DFT results

calcium zirconium selenide (space group Pnma) / PBEsol (remark: doubtful: the gap is so narrow that the bands may be crossed or inverted) / computed band gap: 0.09 eV
MnPd<sub>2</sub>In (space group Fm-3m), biaxially strained by +2% in the (001) plane / HISS / computed band gap: 0.00 eV